DFT results

formula; symmetry; case; method; remark; result
third intermediate in the aqueous cleavage of the Ge-O bond of GeCl3-OGeH3 (a cluster model of GeO2) by HF with H3O⁺; -; "3 further explicit waters, etchant at 1 mol/L, its parts already together, associative path; at this point: adduct"; ωB97M-V/SMD//B3LYP-D4; -; "Ge(central)–O(leaving) Wiberg index 0.46; IAO charge on the central Ge atom 1.31 e; partial charge on the leaving oxygen from intrinsic atomic orbital analysis -0.76 e; Wiberg index of the Ge–F bond just formed 0.47"
aqueous-phase conversion of [Cd(OH)(H₂O)₅]⁺ to [Cd(OH)₂(H₂O)₃] with release of H₂O and H⁺; -; -; LC-ωPBE-D3(BJ)/SMD//B3LYP-D4 with no outer waters and a literature proton hydration energy; "the same calculation in ωB97M-V/SMD missed its lab check; the method's mean absolute error on like measurements is 4.1 log units"; −log₁₀ Ka (T = 25 °C) 11.1
the gas-phase dissociative ionization e⁻ + WF5(NCO) → WF5 + NCO⁺ + 2 e⁻; -; -; PBE0-D3(BJ)//ωB97X-D3(BJ); not checked against measurements; 0 K thermochemical limit for the reaction 15.50 eV
orthorhombic HfO₂; Pca2₁, no. 29; oxygen divacancy, charge -1, spin 1/2, on the O site with 4 Hf at a mean 2.18 Å and the O site with 4 Hf at a mean 2.18 Å, about C1 symmetry, nucleus: Hf with 6 O at 2.04 to 2.23 Å, 3.84 Å from the atom with the most spin; hybrid DFT (HSE06); "hardly checked against measurements for such a metal; this charge is never the stable one; the electron may be partly the host's own; the orbital term is left out, and may be large; the isotropic part lacks core polarization"; "isotropic hyperfine coupling constant of ¹⁷⁷Hf 66.0 MHz; ¹⁷⁷Hf anisotropic hyperfine parameter b (A∥ = a + 2b) 5.50 MHz"
amorphous indium-zinc oxide (1:3 In:Zn); -; random O atom, without defects; LAK with a full core hole on r2SCAN geometries; "such values missed their lab check; a learned potential made the glass"; "intensity-weighted mean energy of the O K-edge absorption from 528 to 548 eV, averaged over the 6 sites bonded to 2 indium and 2 zinc atoms, with 1 eV broadening and calibration to the measured peak of ZnO 538.44 eV; intensity-weighted mean energy of the O K-edge absorption from 528 to 548 eV, averaged over the 3 sites bonded to 3 indium and 1 zinc atoms, with 1 eV broadening and calibration to the measured peak of ZnO 538.26 eV; intensity-weighted mean energy of the O K-edge absorption from 528 to 548 eV, averaged over the 11 sites bonded to 1 indium and 3 zinc atoms, with 1 eV broadening and calibration to the measured peak of ZnO 538.49 eV; site-averaged O K-edge XANES centroid for O coordinated by 4 Zn (6 sites, range 528–548 eV, broadening 1 eV, aligned to the experimental ZnO peak) 538.60 eV"
reaction Ta(N(CH3)2)5* + H* → Ta(N(CH3)2)4* + HN(CH3)2* on Al-terminated Al3Ta(110); -; -; harmonic transition-state theory on RPBE//rev-vdW-DF2; "the saddle is only one stage's, and another may be higher; DFT didn't follow the whole path"; log10 of the reverse rate coefficient in s⁻¹ per surface site at 300 °C, for unit coverages of the reacting species 1.8
an isolated pair of neutral Cu and I atoms; -; lowest electronic state found; scalar-relativistic r2SCAN; -; "energy difference ΔE between the second-lowest and lowest electronic configurations found at a separation of 0.3 Å 0.13 eV; energy difference ΔE between the second-lowest and lowest electronic configurations found at a separation of 0.4 Å 0.90 eV; energy difference ΔE between the second-lowest and lowest electronic configurations found at a separation of 0.45 Å 0.93 eV; energy difference ΔE between the second-lowest and lowest electronic configurations found at a separation of 0.5 Å 0.60 eV; energy difference ΔE between the second-lowest and lowest electronic configurations found at a separation of 0.6 Å 0.10 eV; energy difference ΔE between the second-lowest and lowest electronic configurations found at a separation of 0.7 Å 0.18 eV"
an O vacancy near the interface of amorphous SiO2 on amorphous InGaZnO4 (model 2); -; 1.3 Å into the amorphous InGaZnO4 from interface 2; DFT (r2SCAN); "one site in one model; one charge is only metastable; the glass itself may hold the carrier; a lower structure may be missing; the same calculation in HSE06 missed its lab check"; defect level (+2/0) above EV of a-InGaZnO₄ 1.82 eV
anatase TiO2; I41/amd; Mg on Ti's site, charge -1, spin 1/2, about C2v symmetry, nucleus: Ti with 6 O at 1.84 to 2.07 Å, 2.07 Å from the atom with the most spin, mean of 2 alike; DD-PBE0 on HSE06 geometries; this charge is never the stable one; "isotropic HFCC of titanium-47 3.06 MHz; A_dip(⁴⁷Ti) (A∥ = A_iso + 2A_dip) -0.19 MHz; nuclear quadrupole coupling constant CQ of ⁴⁷Ti 16.8 MHz; site spin magnetisation (Voronoi-cell integration) -0.023 electrons"
Si_Ni substitutional defect at the Σ5 (310)[001] symmetric tilt GB in NiSi₂ (fluorite); -; antisite coverage of 1 atom per 0.92 nm²; DFT (r2SCAN); "not checked against measurements; the fracture surfaces are metastable; the cut leaves faces that lie above the crystal's plain ones"; "Rice-Wang change in reversible work of separation per antisite atom (negative if embrittling), antisite atom at its energetically preferred site on either cleaved surface -1.02 eV; change in work of separation normalised per unit area, antisite at its most stable site on either fracture surface -0.18 J/m^2; fracture-surface segregation energy of an antisite atom in NiSi₂, from a bulk substitutional site to its most stable site on either fracture surface, negative if bound -2.63 eV"
Nb segregant at the coincidence interface between Cu(111) and β-Si₃N₄(0001); -; A = 0.50 nm² per solute, coincidence lattice of 9:1 surface meshes, azimuthal rotation 0°, Si₃N₄ strained by -0.3% and -0.3%; DFT (PBEsol); "not checked against measurements; an idealized interface, with no sites tried inside the Si3N4"; lowest segregation energy, referenced to a substitutional site in bulk Cu (negative values favour segregation) -0.50 eV
dangling bond of N3≡Si• type near the Si₃N₄ interface with both polar faces of GaN; -; 5.1 Å into the amorphous Si3N4 from interface 2, the N face, (000-1), of GaN against Si3N4, total charge 0, reaction: Si• + HF → Si-F + H; RPBE; "one path at one site in one model; the start was held apart, and is no minimum; the path dips below its start; not checked against measurements"; ΔE = E_final − E_initial 0.04 eV
amorphous In-Ga-Zn-O (In:Ga:Zn = 5:1:3); -; O atom (neighbours Zn at 1.98 Å (which has 4 O), Zn at 1.98 Å (4 O), Zn at 2.00 Å (4 O), In at 2.16 Å (6 O)), quenched sample no. 1, free of defects, convolved with a 1 eV broadening function, energies calibrated on the observed peak of ZnO; LAK with a full core hole on r2SCAN geometries; "not checked against measurements; a learned potential made the glass"; "cross section at the 1st of 2 maxima in the O K-edge NEXAFS spectrum 0.77 Mb; cross section at the 2nd of 2 maxima in the O K-edge NEXAFS 0.98 Mb"
amorphous WO3 with 4.1 OH per nm² (a model of tungsten's native oxide); -; "reaction O-H* + Ru(EtCp)2 → O-Ru(EtCp)* + EtCpH (Ru(EtCp)2 = bis(ethylcyclopentadienyl)ruthenium) at a full inhibitor layer of (dimethylamino)trimethylsilane (bound by SiMe3(NMe2) + H* → SiC3H9* + C2H7N; 2.7 per nm²), less one molecule per cell,, 1.46 nm² cell"; r2SCAN+rVV10; "not checked against measurements; one patch of a glass that a learned potential made"; "E(adsorbed products) − E(separated reactants) 1.71 eV; overall reaction energy, separated reactants to separated products 1.67 eV"
(001)Si/SiO₂ structure (model no. 4); -; "O atom (bonded to 2 Si at 1.60 Å with an angle of 148°; 3.4 Å from the defect's centre; 6.6 Å into the amorphous SiO2 from the interface) at a Si dangling bond (backed by three O) (charge 0; spin moment 1 μB; 3.3 Å into the amorphous SiO2 from the interface) in a stack"; PBEsol ΔSCF on HSE06 geometries; "atoms' shifts narrowly missed their lab check; one small model of the interface"; "initial-state part of ΔEB(O 1s) w.r.t. the mean EB of interior sites in amorphous SiO₂ with the defect absent -0.10 eV; O 1s CLS, screening part (ref. mean line inside defect-free a-SiO₂) 0.00 eV"
cubic LiPd₂Sn; Fm3̄m, no. 225; monocrystalline with (111) top facet, current flow in the plane of that facet and normal to [101̄], zero surface specularity; r2SCAN + a Boltzmann size-effect model; "not checked against measurements; its bulk resistivity comes from a calculation that missed its lab check; the phonons aren't converged; the lattice has imaginary phonons at 295 K in one or more functionals"; "resistivity of a 5 nm wide square wire at 295 K 25.2 μΩ·cm; resistivity of a 10 nm wide square wire at 295 K 17.2 μΩ·cm; resistivity of a 20 nm wide square wire at 295 K 13.1 μΩ·cm"
gas-phase reaction In(dmap) + H2O → In(OH) + Hdmap; -; dmap: 1-dimethylamino-2-propoxo; transition-state theory on CCSD(T)//PBE0-D3(BJ); "not checked against measurements; the saddle lies below the separated products; the reactants first form a complex; the barrier from the reactants' complex may be much higher"; "log10 of the effective first-order rate constant in s⁻¹ for 100 Pa of coreactant at 200 °C 3.6; log10 of the effective first-order rate constant in s⁻¹ for 100 Pa of coreactant at 300 °C 4.3; log10 of the effective first-order rate constant in s⁻¹ for 100 Pa of coreactant at 400 °C 4.5"
unmodified copper (111); -; ordered monolayer of the phosphonic acid C6H2F5O3P (R-PO(OH)2 → RPO3H* + ½ H2, R = pentafluorophenyl), molecules packed at 3.64 per nm², 2 to a cell; rev-vdW-DF2; not checked against measurements; "reaction energy per molecule relative to the uncoated surface and gas-phase molecules (negative = favorable) -1.67 eV; reaction energy per unit area relative to the uncoated surface and gas-phase molecules (negative = favorable) -6.1 eV/nm²; surface work function prior to functionalisation 5.05 eV"
a-InGaZnO₄ at a low density of 4.75 g/cm³; -; "In atom (with a share of the trapped electrons; neighbours O at 2.20, 2.21 and 2.22 Å; nearest metal In at 2.81 Å; 2.24 Å from the defect) at an O vacancy (charge 0; the missing O was bonded to 3 In and 1 Ga; nearest metals In at 2.0 Å, Ga at 2.0 Å, In at 2.2 Å, In at 2.5 Å and Zn at 3.5 Å)"; r2SCAN ΔSCF; "not checked against measurements; a learned potential made the glass"; XPS chemical shift ΔEb of the In 3d level relative to its mean in the defect-free film 0.20 eV
Cu segregated at the Σ5 (310)[001] symmetric tilt grain boundary in fcc Rh; -; substitutional at the most open Rh site, one solute per 0.91 nm²; DFT (r2SCAN); this method missed its lab check; segregation energy relative to a substitutional site in bulk Rh (negative = favorable segregation) -0.10 eV
gas-phase reaction Nb(O)Me3 → Nb(O)Me2 + Me; -; -; ωB97M(2)//PBE0-D3(BJ); "not checked against measurements; a structure keeps a stray imaginary mode"; bond dissociation enthalpy, ΔH_298 305.5 kJ/mol
polar orthorhombic (Pca21) ZrO2 with Ga on 6.25% of the cation sites and compensating vacancies on 1.56% of the O sites; -; (001) film at +3% biaxial strain, one quasi-random Zr30Ga2O63 cell; r2SCAN+rVV10; the polar phase is strongly distorted; "mass density 5.725 g/cm^3; effective phonon frequency of the polar modes 258 cm-1"
Ti(NH₂)F₂(a) → Ti(NH)F₂(a) + H(a) on TiN(100)-N/Ti; -; -; harmonic transition-state theory on RPBE//rev-vdW-DF2; -; "base-10 logarithm of the forward reaction rate constant in s⁻¹ at 200 °C 3.9; base-10 logarithm of the forward reaction rate constant in s⁻¹ at 300 °C 5.4; base-10 logarithm of the forward reaction rate constant in s⁻¹ at 400 °C 6.5; log10 of the reverse rate coefficient in s⁻¹ per surface site at 300 °C, for unit coverages of the reacting species 5.8"
reaction Mo(acac)2* + O* → Mo(acac)* + CH3C(O)2CHC(CH3)O* on Mo(110); -; acac: acetylacetonate; rev-vdW-DF2; "the saddle has no imaginary mode on a rigid slab; the saddle is only one stage's, and another may be higher; DFT didn't follow the whole path"; "TS Mo···O distance (bond cleavage) 2.66 Å; forming C-O bond distance at the TS 1.47 Å; Bader charge on the adsorbate in the transition state (net) -3.17 e; change in forward activation energy on including zero-point energy 0.10 eV"
polar orthorhombic (Pca21) ZrO2 with S on 6.25% of the anion sites; -; zero external stress, Zr₃₂O₆₀S₄ periodic cell, one domain, index 1 for the long axis and 3 for the polar axis, pointing along P relative to fluorite; DFT (r2SCAN); not checked against measurements; "piezoelectric coefficient e33 -1.60 C/m²; piezoelectric coefficient e31 -1.56 C/m²; piezoelectric coefficient e32 -2.32 C/m²; piezoelectric coefficient e15 -0.37 C/m²; piezoelectric coefficient e24 0.52 C/m²"
clean p(2×2)-reconstructed Si(100) surface with asymmetric dimers; -; "gain peak (mostly the rock of CH3 bonded to N; the higher in wavenumber of 2 such) in the infrared difference spectrum (after less before, reacting groups only, field normal to the surface, 20 cm-1 line width) of the step SiMe3(NMe2) → SiMe3* + NMe2*, simulation cell of 1.2 nm²"; r2SCAN+rVV10; "not checked against measurements; this method's intensities are noisy on Si and Ge, and weak ones by twofold or more; the product may have lower forms"; gain in integrated IR intensity per cell, taken as that of one line of matching height 9.2 km/mol
InF₃(011̄2) slab; -; reaction In(CH3)3* → In vacancy + In(CH3)3(g) at a top In atom (originally bonded to 6 F), cell area 1.17 nm²; RPBE//r2SCAN+rVV10; "not checked against measurements; a state may be metastable"; desorption energy of the etching product 0.58 eV
gas-phase reaction SiCl(CH3)3 + HOSiH2OSiH2OH → Si(CH3)3(OSiH2OSiH2OH) + HCl; -; "second reactant: a molecular model of a pair of neighbouring silanols; surface modeled: silica"; PW6B95-D3(BJ)//ωB97X-D3(BJ); "not checked against measurements; a proton relay through the neighboring OH wasn't searched, and can be far lower"; activation enthalpy at 298 K relative to the separated reactants on the singlet surface 81.1 kJ/mol
aqueous cleavage of the B-O bond of [B(OH)F2-OSiH3]⁻ (a cluster model of borosilicate glass) by water; -; 3 further explicit waters, in pure water, dissociative path; ωB97M-V/SMD//B3LYP-D4; "this method missed its lab check; the change with temperature is unreliable; rough, as its top isn't a saddle"; "activation free energy at 80 °C (largest rise from the reactants or any earlier minimum) 116.6 kJ/mol; log₁₀(k_TST/s⁻¹) per bond (pure H₂O, 80 °C) -4.4; activation free energy at 160 °C (largest rise from the reactants or any earlier minimum) 129.0 kJ/mol; log₁₀(k_TST/s⁻¹) per bond (pure H₂O, 160 °C) -2.6"
bare W(110) slab; -; "reaction Hf(NMe2)4 → C8H23HfN4* + H* (by C-H scission; Hf(NMe2)4 = tetrakis(dimethylamido)hafnium) at a full inhibitor layer of pyridine (bound by pyridine → C5H4N* + ½ H2; 4.7 per nm²), less one molecule per cell,, supercell area of 1.48 nm²"; r2SCAN+rVV10; the inhibitors move aside, over an unknown barrier; "atoms-in-molecules (AIM) charge of the reacting W atom at the transition state 0.24 e; atoms-in-molecules (AIM) charge of the reacting C atom at the transition state 0.30 e; atoms-in-molecules (AIM) charge of the reacting H atom at the transition state -0.27 e"
amorphous indium-zinc oxide (1:2 In:Zn); -; "O atom (bonded to 2 In and 2 Zn; 2.86 Å from the defect) at an O vacancy (charge +2; the missing O was bonded to 3 In and 1 Zn; nearest metals In at 2.3 Å, Zn at 2.5 Å, In at 2.7 Å, In at 3.2 Å and In at 3.3 Å)"; DFT (r2SCAN); "such values missed their lab check; a learned potential made the glass"; "¹⁷O quadrupole coupling constant (C_Q) 3.17 MHz; asymmetry parameter η of the electric field gradient tensor 0.37"
oxygen-doped wurtzite Al₀.₈₃Sc₀.₁₇N (6.25% of the anion sites) with 2.08% compensating cation vacancies; -; 0 GPa, Al₃₉Sc₈N₄₅O₃ quasirandom supercell, single configuration; hybrid DFT (HSE06); the same calculation in r2SCAN+rVV10 missed its lab check; "high-frequency relative permittivity ε∞ perpendicular to c 4.32; extraordinary component of the high-frequency dielectric tensor, E ∥ c 4.55"